DFT results

formula; system; theory; remark; result
reaction Al(iPr-amd)Cl* → AlCl* + iPr-amd* on Al/Ni-terminated NiAl(110); iPr-amd: N,N'-diisopropylacetamidinate; rev-vdW-DF2; "the saddle has no imaginary mode on a rigid slab; DFT didn't follow the whole path"; "Al-N distance in the transition state (breaking bond) 3.69 Å; net Bader charge on the adsorbate in the transition state -0.20 e; zero-point correction to the forward barrier -0.02 eV"
reaction Al(N(CH3)2)* → Al* + N(CH3)2* on Al-terminated θ-CuAl2(001); -; rev-vdW-DF2; -; "Al-N distance in the transition state (breaking bond) 3.24 Å; magnitude of the transition state's imaginary frequency (rigid slab) 50 cm-1; net Bader charge on the adsorbate in the transition state -0.60 e; zero-point correction to the forward barrier -0.05 eV"